Simulation summary

| crystal | system | method | remark | quadrupole coupling C_Q of ⁷¹Ga [MHz] |
|---|---|---|---|---|
| InGaZnO4 (amorphous) | Ga atom (bonded to 4 O; 3.33 Å from the defect) at an O vacancy holding two H (charge 0; as two H on metals; the missing O was bonded to 1 Ga and 3 Zn; nearest metals Zn at 1.7 Å, Zn at 1.9 Å, Zn at 2.5 Å, Ga at 3.1 Å and In at 3.4 Å) | HSE06 on r2SCAN geometries | such values missed their lab check; a learned potential made the glass; the sign means little, as η is near 1 | -9.0 |